Simulation summary

Crystal & Space group & System & Theory & Remark & Substitution energy [eV] \\
\hline
Ga₃Au₄Ba₂Sb & No. 115 & Ge replacing Sb (Ge_Sb), 1 in 4 & DFT-PBEsol & - & 0.10 \\
In₂Ru₂LaB & No. 123 & Ga replacing B (Ga_B), 1 in 4 & DFT (r2SCAN) & - & -0.12 \\
SnSi₆Ge₇ & No. 8 & Sb replacing Ge (Sb_Ge) (site 7 of 7), 1 in 21 & DFT (r2SCAN) & doubtful & 1.09 \\
Na₂KSbCl₆ & No. 146 & Cd replacing Na (Cd_Na) (site 1 of 2), 1 in 8 & hybrid DFT (HSE06) & - & 3.60 \\
Al₄ZnNi₂Hf & No. 139 & W replacing Hf (W_Hf), 1 in 4 & rVV10 & doubtful: it includes the strain energy of another functional's geometry & 1.15 \\
ordered BeSe₀.₂₅Te₀.₇₅ & No. 115 & S replacing Te (S_Te) (site 1 of 2), 1 in 24 & MS1 & doubtful: it includes the strain energy of another functional's geometry & -1.04 \\
Nb₄Ba₅LiO₁₅ & No. 166 & S replacing O (S_O) (site 1 of 3), 1 in 15 & DFT-PBEsol & - & 3.63 \\
In₂Ni₃Se₂ & No. 166 & Al replacing Ni (Al_Ni), 1 in 12 & MACE-MPA-0 (machine-learned potential) & - & 0.20 \\
CuAg₃ & No. 129 & Zn replacing Ag (Zn_Ag) (site 3 of 3), 1 in 24 & r²SCAN+SOC & doubtful: it includes the strain energy of another functional's geometry & -0.23 \\
CuSr₂Si₂O₇ & No. 113 & Li replacing Cu (Li_Cu), 1 in 4 & PET-OMat-S (machine-learned potential) & - & -2.47 \\
Sc₃As₂Te & No. 194 & Cl replacing Te (Cl_Te), 1 in 8 & hybrid DFT (HSE06) & doubtful: it includes the strain energy of another functional's geometry & 0.38 \\
GaP & - & Ru replacing Ga (Ru_Ga), 1 in 27 & DFT (r2SCAN) & doubtful & 1.62 \\